First-principles data

r2SCAN meta-GGA gives an In atom (bonded to 6 O at 2.09 to 2.34 Å) in amorphous-phase In2O3 (quenched sample no. 7, free of defects) (remark: such values missed their lab check, which had only other elements; a learned potential made the glass) a quadrupole coupling C_Q of ¹¹⁵In of -282 MHz and a field-gradient asymmetry η of 0.33.

HSE06 on r2SCAN geometries predicts that InAlP2 (P-4m2) with Si on 6.25% of the Al sites (6.8×10²⁰ cm⁻³) (ordered alloy, periodic array of neutral dopants, at the undoped r2SCAN lattice, no spin-orbit coupling) (remark: this method missed its lab check; the sampled k-points may miss some valleys) has an optical effective mass (undoped host with as many electrons in jellium) of 0.415 m_e and a unscreened plasma energy (undoped host with as many electrons in jellium) of 1.50 eV.

HSE06 hybrid DFT gives a Si atom (bonded to 1 H at 1.44 Å and 3 O at 1.58 to 1.63 Å; bonded to the added H; 1.9 Å into the amorphous SiO2 from the interface) at an N vacancy with added 2 H (charge +1; 0.3 Å into the amorphous SiO2 from the interface) in a stack of SiO2 on GaN(1-100) (remark: one small model of the interface; atoms move off their sites; a lower structure may be missing) an intrinsic-atomic-orbital (IAO) charge of Si (ground state) of 1.61 e.

r2SCAN meta-GGA gives (100) cleavage through a layer of substitutional Ni on Cu sites in Cu (space group Fm-3m) (3.92 Ni atoms/nm² (1 per 4 primitive surface cells), charge-neutral supercell, cleaved between atomic layers 1.79 Å apart, Ni on the relaxed cleavage surface) a Bader charge of Ni of -0.09 e, a shortest Ni-Cu distance of 2.44 Å and a height of Ni above the outermost host atom of -0.07 Å.

rev-vdW-DF2 gives CH2CHCH(CH2)O(ads) → CH2CCH(CH2)O(ads) + H(ads) on the Rh(100) surface (remark: this method missed its lab check) an activation barrier from the adsorbed reactant of 0.79 eV.

HSE06 hybrid DFT predicts that a vacancy on a Ge site near the interface of pseudomorphic Ge on (001) Si (Ge side of interface 1, 3.6 Å in, site bound to 4 Ge) (remark: one site in one model; shallow levels aren't counted) has a stable charge with the Fermi level at the VBM of Ge of 0.00 e and a stable charge with the Fermi level at the CBM of Ge of -2 e.

G0W0@ωB97X-D3(BJ)//ωB97X-D3(BJ) predicts that gaseous AcOH (name: acetic acid) (remark: not checked against measurements) has a binding energy of occupied level 9 (counted from the highest, with levels of like energy grouped) of 20.7 eV, a binding energy of occupied level 10 (counted from the highest, with levels of like energy grouped) of 24.8 eV, a binding energy of occupied level 11 (counted from the highest, with levels of like energy grouped) of 31.8 eV and a binding energy of occupied level 12 (counted from the highest, with levels of like energy grouped) of 34.4 eV.

rev-vdW-DF2//r2SCAN+rVV10 predicts that the reaction 1/2 H2(g) → H(surface) on H-covered Nb(110) at a coverage of 4.3 H atoms/nm², starting from the clean surface (A = 0.92 nm² per surface cell) (remark: r2SCAN+rVV10 missed its lab check) has a mean reaction energy (from zero up to this coverage) of -0.95 eV and a mean reaction energy (from 3.3 per nm² up to this coverage) of -0.95 eV.

r2SCAN ΔSCF on r2SCAN+rVV10 geometries predicts that a C atom (in C10H28GeO2SbSi2; bonded to 3 H and Si; one of 6 alike) of the adsorbed product of the step O-Ge(OEt)3* + Sb(SiMe3)3 → O-Ge(OEt)2(Sb(SiMe3)2)* + SiMe3(OEt) (earlier: Ge(OEt)4 binds at O-H and loses OEt as EtOH) on (101) surface of α-cristobalite SiO2 with a single-silanol density of 4.9 nm⁻² (coverage = 0.61/nm2) (remark: not checked against measurements; the product may have lower forms) has an initial-state part of the C 1s shift (relative to C bonded to 3 H and Si in gaseous Sb(SiMe3)3) of 0.76 eV.

rev-vdW-DF2 predicts that an isolated Ti atom on a graphene sheet under 3% in-plane biaxial tensile strain (remark: the same calculation in r2SCAN+rVV10 missed its lab check on metal adatoms; a closer site of lower spin may have been missed) has an adsorption energy from the free atom (negative if bound) of -2.092 eV.

rev-vdW-DF2 predicts that the reaction Ru(dmbd)(CO)3* → Ru(CH3C(CH2)C(CH2)CH2)(CO)3* + H* on Al-terminated RuAl(100) precovered with 22.3 Ru per nm² (1.61 nm² cell, dmbd: 2,3-dimethylbutadiene) (remark: the search may have missed a lower arrangement of the layer) has a C-H distance in the transition state (breaking bond) of 1.47 Å, a magnitude of the transition state's imaginary frequency (rigid slab) of 933 cm-1, a net Bader charge on the adsorbate in the transition state of -1.10 e and a zero-point correction to the forward barrier of -0.13 eV.

r2SCAN meta-GGA gives a Zn atom (bonded to 4 O; 3.79 Å from the defect) at an O vacancy with one H 3.7 Å away (charge -1; as H on metal; the missing O was bonded to 1 In and 2 Zn; the metals nearest to the vacant site are In at 1.7 Å, Zn at 1.8 Å, Zn at 1.9 Å, Zn at 2.5 Å and Zn at 3.2 Å) in InGaZnO4 (amorphous, low density, 5.24 g/cm³) (remark: such values missed their lab check; a learned potential made the glass; metals trap two of the electrons, and in HSE06 such forms are almost never as stable as charge +1) a quadrupole coupling C_Q of ⁶⁷Zn of -28.2 MHz and a field-gradient asymmetry η of 0.87.

optB88-vdW//rev-vdW-DF2 gives the reaction HCOOH* → HCO* + OH* on Mo(110) precovered with 2.3 (EtCp) per nm² (lateral cell area: 1.75 nm²) (remark: not checked against measurements) a reaction energy (each species adsorbed separately) of -1.31 eV.

rev-vdW-DF2 predicts that H_Ni in NiAl(100) (Al-terminated, site depth 1.4 Å) (H sitting off-center within the vacancy, E_f of the vacancy included) (remark: this method missed its lab check on pure metals; metastable, as the impurity lies lower away from the site; reference state: run without spin, though it may be magnetic) has a segregation energy (from the like site 4.3 Å deep, negative if this site is favored) of -0.27 eV.

r2SCAN meta-GGA predicts that Al on Ga's site next to a vacancy of Ga in wurtzite GaN (space group P63mc) (charge -2, C1 symmetry, local vibrational mode: the 3rd highest of 5 found about its light atoms, in a phonon gap) (remark: its lab check passed, but had no case like this) has a harmonic wavenumber of 457 cm-1 and a harmonic wavenumber (¹⁵N in place of ¹⁴N at an N 1.80 Å from the defect's Al) of 451 cm-1.

r2SCAN+rVV10 gives a vacuum-separated HfO2 (211) slab containing 5 cation planes and constructed from the antipolar orthorhombic structure (space group Pbca) (Miller indices referred to a 10.0 × 5.2 × 5.0 Å cell, NH substituted for O, 4 per 89 Å² surface cell on each side) (remark: the same calculation in HSE06 missed its lab check; sensitive to the arrangement of H; the k-mesh can miss a band edge) an ionisation energy (from the bulk band edge, mean of both faces) of 6.64 eV.

r2SCAN meta-GGA gives an O atom (bonded to 3 In and 1 Ga; 3.49 Å from the defect) at an O vacancy (charge 0; the missing O was bonded to 3 Ga; nearest metals Ga at 1.5 Å, Ga at 1.6 Å, Ga at 2.4 Å, In at 3.4 Å and Ga at 3.4 Å) in amorphous In-Ga mixed oxide with a molar In-to-Ga ratio of 1:1 (remark: such values missed their lab check; a learned potential made the glass) a quadrupole coupling C_Q of ¹⁷O of -2.24 MHz and a field-gradient asymmetry η of 0.74.

HSE06 hybrid DFT predicts that the N_{O}–N_{O} center in periclase (MgO) (charge +1, spin 1/2, about D2h symmetry, nucleus: Mg with 5 O at 2.07 to 2.12 Å and 1 N at 2.25 Å, 2.25 Å from the atom with the most spin, mean of 4 alike) (remark: this charge is never the stable one) has a quadrupole coupling eQVzz/h of ²⁵Mg of 3.63 MHz, a field-gradient asymmetry η of 0.24, a net spin on the atom (in its Voronoi cell) of 0.027 electrons, a net s spin on the atom (in its PAW sphere) of 0.003 electrons, a net p spin on the atom (in its PAW sphere) of 0.005 electrons and a net d spin on the atom (in its PAW sphere) of 0.002 electrons.

rev-vdW-DF2 with HSE06 band edges predicts that a K_{i} center in Ga7AlAs8 (space group F-43m) (ordered alloy, elemental reference states for all atomic chemical potentials) (remark: a lower state may be missing; not checked against measurements) has a formation energy with Fermi level in mid gap of 2.26 eV and a most stable charge with Fermi level in mid gap of 1 e.

r2SCAN+rVV10 predicts that a near-interface As dangling bond back-bonded to one Al, one Ga and one In in Al2O3/As-terminated In0.5Ga0.5As(001) (1.0 Å into the In0.5Ga0.5As from interface 2, the lower As-terminated (001) face of In0.5Ga0.5As against Al2O3, total charge 0, reaction: As• + H2S → As-SH + H) (remark: one path at one site in one model; the released atom ends up bonded, not free; an end point may not be fully relaxed; the path dips below its start; the path dips below its end; not checked against measurements) has a reaction energy (final less initial state) of 0.02 eV.

r2SCAN+rVV10 gives the reaction I(g) → I(surface) on initially bare ZrN(100), after adsorbing 4.8 I per nm² (0.84 nm² cell) (remark: not checked against measurements) a mean reaction energy (from zero up to this coverage) of -3.55 eV.

r2SCAN+rVV10 gives the etch step (*Ge)SiHF2 → *GeH + SiF2(g) (SiF2 leaving) on H-Ge(111) surface with each top Ge atom singly terminated (1.25 nm² slab model) (remark: its k-points omit Γ, so the gap may be too wide) a highest occupied level of the slab (before the step, relative to vacuum) of -4.90 eV, a lowest unoccupied level of the slab (before the step, relative to vacuum) of -3.41 eV and a highest occupied level of the slab (after the step, with any gaseous product gone, relative to vacuum) of -4.69 eV.

ωB97M-V/SMD//B3LYP-D4 with no outer waters predicts that the aqueous conversion of [La(C2HO4)(H2O)7]²⁺ (capped square antiprismatic, singlet, ligand bound by 2 carboxyl O, protonated at carboxyl O) to [La(C2HO4)(H2O)8]²⁺ (capped square antiprismatic, singlet, ligand bound by 1 carboxyl O, protonated at carboxyl O) (balanced by liquid water; ligand, in any protonation state: oxalate) (remark: not checked against measurements) has a standard Gibbs energy change at 25 °C of 9.5 kJ/mol.

optB88-vdW//rev-vdW-DF2 gives CH2CH2I adsorbed on Ru(0001) precovered with 4.9 C2H5 per nm² (1.02 nm² cell) (remark: the same calculation in rev-vdW-DF2 missed its lab check on clean surfaces; an adsorbed state may be short-lived; the layer has a lower arrangement that the search missed; the search may have missed a lower arrangement of the layer) a formation energy (against CH4(g), HI(g) and H2(g)) of 1.30 eV.